r²SCAN+rVV10 run on cobalt platinum selenide (CoPt₂Se₆) in C2/m, no. 12 finished: layer thickness between outermost nuclei = 2.78 Å, layer spacing in the crystal = 5.50 Å, shortest contact between layers = 3.43 Å
r²SCAN+rVV10 run on Ba6Ag2Al in Fmmm finished: layer thickness between outermost nuclei = 3.91 Å, layer spacing in the crystal = 7.65 Å, shortest contact between layers = 4.72 Å
r²SCAN+rVV10 run on C₂₄H₁₆Cd₂N₁₈ in P1̄, no. 2 finished: layer thickness between outermost nuclei = 11.51 Å, layer spacing in the crystal = 9.35 Å, shortest contact between layers = 2.27 Å
r²SCAN+rVV10 run on GaGeSe₃ in P3̄1m, no. 162 finished: layer thickness between outermost nuclei = 3.33 Å, layer strain when freed = 0.0 %, layer spacing in the crystal = 6.70 Å, shortest contact between layers = 3.81 Å